Simulation summary

| compound | space group | case | theory | remark | result |
|---|---|---|---|---|---|
| 3C-SiC | F-43m | Mn on C's site, charge +1, 2 unpaired electrons, Mn relaxed off the site, like an interstitial beside a vacancy, no free-carrier scattering, 1e20 defects/cm³ | HSE06 (partly with r2SCAN force constants) + T-matrix and Boltzmann transport | the same calculation in r2SCAN missed its lab check on dopants that give free carriers; the defect's scattering is probably a little low; leaves out scattering by the defect's spin or reorientation; may not be converged in the phonon mesh; from a small supercell, whose images affect the defect strongly | lattice thermal conductivity κ$_{L}$ at 200 K 269 W/mK; lattice thermal conductivity κ$_{L}$ at 400 K 151 W/mK; lattice thermal conductivity κ$_{L}$ at 600 K 111 W/mK |
| hydroxylated m-HfO$_{2}$($\bar{1}$11) with 2.3 terminal and 2.3 bridging OH groups per nm² | - | band of the O-H stretch of hydrogen-bonded OH bonded to two Hf (2 modes per cell) at the reacting site before the step O-H* + HfCl4 → O-HfCl3* + HCl, A$_{cell}$ = 1.3 nm² | r2SCAN+rVV10 | such values missed their lab check in r2SCAN+rVV10; rough for a hydrogen-bonded group | anharmonic vibrational frequency in the Morse approximation 2814 cm⁻¹ |